Simulation summary

GaAl6P4As3 (space group R3m), neutral As vacancy (site 2 of 3), 42-atom cell | r2SCAN+D4 (remark: doubtful) | total magnetic moment per cell 1 μB
KNaCdSnS4 (space group I-4), Ga substituting for Cd, 1 in 4 | DFT-r2SCAN | substitution energy 1.30 eV
Hf2ZrN2 (space group R3m), (11-20) surface, 9.6 Å film | DFT-r2SCAN | work function 3.43 eV
W3MoS6Te2 (space group P-6m2), neutral Mo-on-W antisite (next to 6 Te), 36-atom cell | PBEsol+DMFT | maximum dynamically screened moment of a d shell in the paramagnetic state 0.026 μB | highest instantaneous on-site magnetic moment of the d electrons 1.748 μB
Cu1 Mg1 Ni1 Y1 (space group F-43m, No. 216), (110) face, film thickness 11.4 Å | DFT-HSE06 | mean density of states in a window of roughly ±0.2 eV centred on E_F 0.562 states/eV per atom
Sb3AsTe3 (space group C2/m), neutral Sb-on-As antisite, 42-atom cell | rVV10 | mean density of states in a window of roughly ±0.4 eV centred on E_F 0.184 states/eV per atom
Co1 La4 Mg1 (space group F-43m, No. 216) | DFT-HSE06 | mean density of states in a window of roughly ±0.4 eV centred on E_F 0.798 states/eV per atom
Al2 Au4 Mg1 Y1 (space group R-3m, No. 166), neutral magnesium vacancy (V_Mg), 32-site supercell, all Δμ = 0 relative to the elemental phases | DFT-HSE06 (remark: doubtful: it includes the strain energy of another functional's geometry) | defect formation energy 0.98 eV
VPd3 (space group P63/mmc) | DFT-HSE06 (remark: doubtful: the run may have ended in a false, metastable or unconverged electronic or spin state) | mean density of states in a window of roughly ±0.4 eV centred on E_F 0.560 states/eV per atom | spin polarization ratio near the Fermi energy 53.50 % | highest spin moment of any atom 2.153 μB
Cu4 Ni3 (space group C2/m, No. 12), (100) face, film thickness 5.4 Å | PBEsol+SOC | work function 4.52 eV
CaTaN2 (space group R-3m) | DFT-PBEsol | mean density of states in a window of roughly ±0.4 eV centred on E_F 0.310 states/eV per atom
Co7 Ge6 Zr4 (space group Im-3m, No. 229) | r2SCAN+rVV10 | mean density of states in a window of roughly ±0.4 eV centred on E_F 0.522 states/eV per atom